Computed values

formula & case & functional & remark & result \\
\hline
otherwise hydrogen-covered 4H-SiC(0001) & reaction SiHCl3(g) → SiCl3* + H* (dissociative adsorption) at two neighbouring top atoms (bare Si and bare Si), 0.98 nm² cell & RPBE//r2SCAN+rVV10 & r2SCAN+rVV10 missed its lab check on barriers; a barrierless path may exist; a spin crossing wasn't calculated; its electronic state is in doubt & ΔE‡ (from the adsorbed state) 0.20 eV; apparent barrier referenced to separated reactants 0.38 eV; E$_a$,rev 2.08 eV; overall energy barrier (largest rise from any state to a later one) 0.38 eV \\
amorphous SiO$_2$ with a methylated surface, used as a model of SiOCH, having 2.8 Si-CH$_3$ and 1.4 OH per square nanometer & reaction O-H* + butanal → O-(butanal·H)*, 1.45 nm² cell & r2SCAN+rVV10 & this method missed its lab check on barriers; one patch of a glass that a learned potential made; the slab may have a lower form & barrier height measured from the adsorbed state 1.69 eV; transition-state energy referenced to the reactants at infinite separation 0.85 eV \\
bare Ge(001)-2×1 surface & reaction BH3(g) → BH2* + H* (dissociative adsorption; BH2 goes to the Sn atom and H to the Ge atom) at the two atoms of one dimer (bare Ge and bare Sn), 2.56 nm² cell & HSE06-D3(BJ)//r2SCAN+rVV10 & r2SCAN+rVV10 missed its lab check on barriers; the adsorbed state is at another site & ΔE‡ (from the adsorbed state) 0.54 eV \\
H-terminated Si(001)-(2×1) stepped surface whose SB step edges are rebonded & reaction SiCl2(g) + H* → SiHCl2* (insertion in a surface bond) at a surface Si atom that is rebonded to a step, 4.73 nm² cell & r2SCAN+rVV10 & not checked against measurements & ΔE‡ (from the adsorbed state) 0.62 eV; apparent barrier referenced to separated reactants -0.09 eV; E$_a$,rev 1.99 eV; overall energy barrier (largest rise from any state to a later one) 0.62 eV \\
β-Si$_3$N$_4$(0001) surface with 6.0 NH$_2$ and 6.0 NH groups per nm² & etch step (*N)2(*NH)SiF + CHF3(g) → (*N)2SiF2 + *NH(CHF2) (CHF3 breaking the Si-N back bond (to *NH)), 1.50 nm² cell & HSE06-D3(BJ)//r2SCAN+rVV10 & r2SCAN+rVV10 missed its lab check on barriers & barrier height measured from the adsorbed state 4.83 eV; energy of the TS referenced to the separated reactants 4.51 eV; reverse reaction barrier 1.52 eV; overall barrier (largest rise from any state to a later one) 4.83 eV \\
Ge(110), with one H on each top Ge atom & etch step (*Ge)(*GeH)2GeH + HF(g) + NH3(g) → (*Ge)(*GeH)2GeF + H2(g) + NH3(g) (HF replacing H, with NH3 as the proton's relay), 1.36 nm² cell & HSE06-D3(BJ)//r2SCAN+rVV10 & r2SCAN+rVV10 missed its lab check on barriers & barrier height ΔE‡ above the adsorbed pre-reaction complex 1.52 eV; ΔE‡ measured from the separated reactants 0.67 eV; E(TS) − E(adsorbed products) 1.23 eV \\
hydroxylated bixbyite In2O3(111), with 3.4 bridging OH per nm² & reaction O-H* + Si2Cl6 → O-Si(SiCl3)Cl2* + HCl (first ligand exchange; SiCl3 = trichlorosilyl), 1.78 nm² cell & rev-vdW-DF2//r2SCAN+rVV10 & r2SCAN+rVV10 missed its lab check on barriers; other bonds change too & ΔE‡ (from the adsorbed state) 0.50 eV; apparent barrier referenced to separated reactants -0.77 eV; ΔE‡_overall, largest rise from any state to a subsequent one, desorption step included 0.50 eV \\
amorphous Al2O3 with 7.2 OH per nm² & reaction RuCpEt(CO)2 → Ru(C5H5)Et(CO)* + CO (RuCpEt(CO)2 = dicarbonyl(cyclopentadienyl)(ethyl)ruthenium), 1.11 nm² cell & HSE06-D3(BJ)//r2SCAN+rVV10 & r2SCAN+rVV10 missed its lab check on barriers; includes a surface proton's move; one patch of a glass that a learned potential made; the slab has a lower form & barrier height measured from the adsorbed state 2.19 eV \\